- tetragonal Al3 Ni2 Ru3 Ti2 (space group #99), neutral vacancy on the Ni sublattice (next to 8 Al, 4 Ni and 2 Ru), 40-atom cell, from the pure elements: MACE-MPA-0 (machine-learned potential) E_form 1.40 eV
- cubic F6 Pd1 Rb2 (111) surface (space group #225), 9.9 Å film: r²SCAN+D3(BJ)-ATM IP 7.38 eV
- Ga4Se3S (space group Pmc21), neutral Ga vacancy (site 3 of 4), 32-atom cell, from the pure elements: r²SCAN+D3(BJ) E_form 2.74 eV
- monoclinic Ba2 N3 Ta1 (001) surface (space group #15), 19.7 Å film: rev-vdW-DF2 IP 3.70 eV